Simulation summary

A Co$_{\mathrm{Hf}}$ center in m-hafnium dioxide (charge -2, spin 3/2, about C1 symmetry, nucleus: Hf with 7 O at 1.97 to 2.29 Å, 3.84 Å from the atom with the most spin) was studied in hybrid DFT (HSE06) (remark: hardly checked against measurements for such a metal; the isotropic part lacks core polarization), where its Hf-177 isotropic HFCC equals 2.91 MHz and its dipolar ¹⁷⁷Hf hyperfine coupling constant T (A∥ = a$_{iso}$ + 2T) equals 0.17 MHz.